crystal, case, theory, remark, result
"hydroxylated hexagonal La2O3(0001), with 10.0 OH per nm²", "F atom (bonded to 3 La of the surface) of reacted ClF3 (split into ClF2 (on La) and F (on La)), coverage 0.83 per nm²", r2SCAN on r2SCAN+rVV10 geometries, "one of several forms of this termination; the surface is metastable, as it has a lower form; other products may be lower", Bader charge of F (ground state) -0.82 e
wurtzite ZnO, "O-site F neighboring Zn-site Ag (F_O–Ag_Zn), charge 0, atom: F with 3 Zn at 2.07 to 2.09 Å and 1 Ag at 2.55 Å, part of the defect", r2SCAN, -, Bader charge of F (ground state) -0.80 e
baddeleyite (ZrO2), "Zr-site Ga neighboring O-site F (Ga_Zr–F_O), charge -2, on the O site with 3 Zr at 2.05 to 2.16 Å, atom: F with 2 Zr at 2.07 to 2.21 Å, 1 Ga at 2.34 Å and 1 O at 2.46 Å, part of the defect", r2SCAN, -, Bader charge of F (ground state) -0.80 e
"bare, unpassivated (110) In0.5Ga0.5As", "F atom (in F3S, which has no bond to the surface; bonded to S; F-S 1.58 Å) of reacted SF6 (split into F3S (with no bond to the surface), F (on In), F (on As) and F (on Ga)), coverage 0.69 × 10¹⁴ cm⁻²", r2SCAN on r2SCAN+rVV10 geometries, the alloy is an ordered stand-in; other products may be lower, Bader charge of F (ground state) -0.66 e
bare monoclinic HfO2(-111), "F atom (bonded to Si; F-Si 1.63 Å) of intact adsorbed SiF4, coverage 0.76 per nm²", r2SCAN on r2SCAN+rVV10 geometries, "at best metastable, as a reacted form is lower", "Bader charge of F (ground state) -0.85 e; Bader charge of F (with the core hole, counting its charge) -0.02 e; adsorbate's gain of Bader electrons with the core hole (which overstates the charge transfer) 0.13"
GaN(10-10) with 1 ML of NH2 on Ga and 1 ML of H on N (1 ML = one per top-layer atom of that element), "F atom (no bond to the surface; accepting 3 H bonds from N) of reacted HF (split into F (with no bond to the surface) and H (on N)), coverage 1.01 × 10¹⁴ cm⁻²", r2SCAN on r2SCAN+rVV10 geometries, other products may be lower, "Bader charge of F (ground state) -0.83 e; Bader charge of F (with the core hole, counting its charge) -0.02 e; adsorbate's gain of Bader electrons with the core hole (which overstates the charge transfer) 0.20"